Simulation summary

r²SCAN+rVV10 run on BaBiCuTe₃ [P2₁/m] finished: bulk elastic modulus = 36 GPa
r²SCAN run on ThPa₂O₆ [P3̄m1] finished: number of 5f electrons per protactinium atom in filled states = 1.7, normalized first moment of the occupied Pa 5f projected density of states about E_F = -3.01 eV, number of 2p electrons per oxygen atom in filled states = 4.6, normalized first moment of the occupied O 2p projected density of states about E_F = -6.13 eV